Relaxed structures from a DFT study of F at the Σ3 (111)[1-10] symmetric tilt grain boundary in bcc W

They can include metastable forms and reference structures, such as a clean host or a free molecule. Learned potentials proposed many of the starting structures, and made any amorphous part.

A bicrystal and its third vector (FW120), relaxed in r2SCAN:
121
Lattice="8.9633 0 0 4.4816 7.7624 0 0.0001 0 28.2449" pbc="T T T"
W 6.721 3.879 0
W 11.2 3.879 0
W 4.479 7.759 0
W 8.961 7.755 0
W 4.479 2.583 1.245
W 8.961 2.584 1.244
W 6.72 6.464 1.245
W 11.201 6.463 1.245
W 2.237 1.289 2.006
W 6.72 1.289 2.006
W 4.479 5.169 2.008
W 8.961 5.172 2.01
W 2.238 3.876 2.903
W 6.72 3.877 2.903
W 4.479 7.759 2.902
W 8.961 7.759 2.904
W 4.479 2.582 3.865
W 8.961 2.583 3.867
W 6.719 6.465 3.867
W 11.202 6.465 3.867
W 2.238 1.289 4.749
W 6.72 1.289 4.749
W 4.479 5.171 4.748
W 8.961 5.171 4.75
W 2.238 3.877 5.664
W 6.72 3.877 5.664
W 4.479 7.758 5.663
W 8.961 7.759 5.664
W 4.479 2.584 6.592
W 8.961 2.583 6.594
W 6.719 6.464 6.594
W 11.202 6.464 6.593
W 2.237 1.289 7.501
W 6.721 1.289 7.501
W 4.479 5.173 7.502
W 8.961 5.169 7.502
W 2.238 3.877 8.43
W 6.72 3.877 8.429
W 4.479 7.757 8.427
W 8.961 7.754 8.424
W 4.479 2.583 9.331
W 8.961 2.585 9.344
W 6.72 6.464 9.345
W 11.201 6.464 9.344
W 2.238 1.292 10.227
W 6.721 1.291 10.226
W 4.479 5.161 10.234
W 8.961 5.171 10.229
W 8.962 0.003 11.18
W 2.241 3.881 11.2
W 6.717 3.882 11.197
W 8.959 7.758 11.18
W 4.476 2.514 12.045
W 8.959 2.587 12.077
W 6.713 6.471 12.088
W 11.21 6.471 12.082
W 4.473 5.245 12.848
W 2.222 1.282 12.869
W 6.743 1.269 12.865
W 8.961 5.183 12.874
W 8.965 0.017 14.122
W 4.481 0.052 14.122
F 4.609 3.396 14.122
W 6.881 3.891 14.123
W 11.058 3.924 14.122
W 2.222 1.282 15.376
W 6.743 1.269 15.379
W 4.473 5.245 15.396
W 8.961 5.183 15.371
W 4.476 2.514 16.2
W 8.959 2.587 16.168
W 6.713 6.471 16.156
W 11.21 6.471 16.163
W 2.241 3.881 17.045
W 6.717 3.881 17.048
W 8.962 0.002 17.065
W 8.959 7.758 17.065
W 2.238 1.292 18.018
W 6.721 1.291 18.019
W 4.479 5.161 18.011
W 8.961 5.171 18.016
W 4.479 2.583 18.914
W 8.961 2.585 18.901
W 6.72 6.463 18.9
W 11.201 6.464 18.901
W 2.238 3.877 19.815
W 6.72 3.877 19.816
W 4.479 7.757 19.818
W 8.961 7.754 19.821
W 2.237 1.289 20.743
W 6.721 1.289 20.744
W 4.479 5.173 20.743
W 8.961 5.169 20.743
W 4.479 2.584 21.653
W 8.961 2.583 21.651
W 6.719 6.464 21.651
W 11.202 6.464 21.652
W 2.238 3.877 22.581
W 6.72 3.877 22.581
W 4.479 7.758 22.582
W 8.961 7.759 22.581
W 2.238 1.289 23.495
W 6.72 1.289 23.496
W 4.479 5.171 23.496
W 8.961 5.171 23.495
W 4.479 2.582 24.379
W 8.961 2.583 24.378
W 6.719 6.465 24.378
W 11.202 6.465 24.378
W 2.238 3.876 25.342
W 6.72 3.876 25.342
W 4.479 7.759 25.343
W 8.961 7.759 25.341
W 2.238 1.289 26.239
W 6.721 1.289 26.239
W 4.479 5.169 26.236
W 8.961 5.172 26.234
W 4.479 2.583 27
W 8.961 2.584 27
W 6.72 6.463 27
W 11.201 6.463 27
